DFT results

restructured form of amorphous InGaZnO4 with OH, recoil ejection of H from the surface, single recoil event of 6.049 eV, outermost H knocked outward at 0° to the surface normal, 1 H-O bond to the substrate, 1.16 nm² supercell at 0 K / r2SCAN molecular dynamics (remark: a learned potential made the glass) / E_kin,⊥ of the H atom at 1.67 fs 4.16 eV / E_kin,⊥ of the H atom at 3.85 fs 1.68 eV / E_kin,⊥ of the H atom at 7.53 fs 0.49 eV / E_kin,⊥ of the H atom at 15.1 fs 0.17 eV